Simulation summary

* WSiC2 in P3m1, Fe substituting for W, 25% Fe: PBEsol density of states within about 0.4 eV of the Fermi level 0.350 states/eV per atom, spin polarisation near the Fermi level -13.48 %, net spin moment of the cell 1.621 μB, largest spin moment on one atom 1.547 μB
* zinc-blende InBi, Cd incorporated on the In sublattice, sublattice concentration 1/16: PBEsol density of states within about 0.4 eV of the Fermi level 0.152 states/eV per atom
* WHfMo2Se8 in No. 25: PBE+D3(BJ) density of states within about 0.4 eV of the Fermi level 0.325 states/eV per atom, energy of mixing from WMo3Se8 and WHf3Se8 in the Pmm2 structure 41.10 meV/atom
* fcc Pt, substitutional Au atom, sublattice concentration 1/27: PBEsol (remark: doubtful) density of states within about 0.4 eV of the Fermi level 1.452 states/eV per atom
* LuThAl$_6$ in P-6m2, neutral B interstitial, simulation box of 24 atoms: r2SCAN density of states within about 0.4 eV of the Fermi level 0.362 states/eV per atom
* InAlAsSb in R3m: PBEsol density of states within about 0.4 eV of the Fermi level 0.062 states/eV per atom
* MgAg in P4/mmm, Cd incorporated on the Ag sublattice, doped at 1 in 16, biaxially strained by +1.5% in the (001) plane: PBE density of states within about 0.4 eV of the Fermi level 0.316 states/eV per atom
* MoWO$_5$ in Pm: SCAN density of states within about 0.4 eV of the Fermi level 0.313 states/eV per atom
* PdGa$_5$ in I4/mcm, neutral vacancy on the Ga sublattice (10-fold site), simulation box of 48 atoms: PBEsol density of states within about 0.4 eV of the Fermi level 0.290 states/eV per atom
* tetragonal NbHfBa2O6 in P4/mmm, neutral vacancy on the Ba sublattice (VBa), calculated in a cell of 30 atoms: PBEsol density of states within about 0.4 eV of the Fermi level 0.091 states/eV per atom
* FeAl6 in Cmcm, neutral Fe vacancy, 28-atom cell: PBEsol density of states within about 0.4 eV of the Fermi level 0.415 states/eV per atom
* HfZr$_4$N$_5$ in R-3m, neutral antisite Hf on the Zr sublattice (site 1 of 2), simulation box of 30 atoms: rev-vdW-DF2 density of states within about 0.4 eV of the Fermi level 0.320 states/eV per atom
* ZrWS$_3$Se in P3m1, Re incorporated on the W sublattice, sublattice concentration 1/4: rev-vdW-DF2 (remark: doubtful: the average over energy may be far from the value at the Fermi level itself, and can even change the other way) density of states within about 0.4 eV of the Fermi level 0.301 states/eV per atom
* MnP-type PdGe in Pnma, neutral Ge-on-Pd antisite, 32-atom cell: PBEsol density of states within about 0.4 eV of the Fermi level 0.330 states/eV per atom
* PbCdTe$_2$ in R-3m: LDA (remark: doubtful) density of states within about 0.4 eV of the Fermi level 0.161 states/eV per atom
* Si$_5$C$_4$Ge in Cm, N incorporated on the C sublattice (site 4 of 4), dopant: N, 25%: PBEsol density of states within about 0.4 eV of the Fermi level 0.186 states/eV per atom
* Cu$_2$Al$_3$ in P-3m1: r2SCAN+D3(BJ) density of states within about 0.4 eV of the Fermi level 0.245 states/eV per atom
* NiAs-type CrTe in P6$_3$/mmc, Br incorporated on the Te sublattice, dopant: Br, 16.7%: AM05 density of states within about 0.4 eV of the Fermi level 0.647 states/eV per atom, spin polarisation near the Fermi level 36.78 %, net spin moment of the cell 22.7 μB, largest spin moment on one atom 3.487 μB
* SnSi2Ge3 in P3m1, Bi substituting for Sn, 1 in 4: PBEsol density of states within about 0.4 eV of the Fermi level 0.170 states/eV per atom
* CsCl-type IrAl: PBEsol (remark: doubtful) density of states within about 0.4 eV of the Fermi level 0.256 states/eV per atom
* HfZr4Ta2N7 in C2/m: PBEsol density of states within about 0.4 eV of the Fermi level 0.344 states/eV per atom
* NiAs-type BiNi: r2SCAN+rVV10 density of states within about 0.4 eV of the Fermi level 0.595 states/eV per atom
* WMoTe$_4$ in Pm: LDA density of states within about 0.4 eV of the Fermi level 0.341 states/eV per atom
* Nb$_3$B$_2$ in P4/mbm, Ta incorporated on the Nb sublattice (6-fold site), sublattice concentration 1/18: AM05 density of states within about 0.4 eV of the Fermi level 0.326 states/eV per atom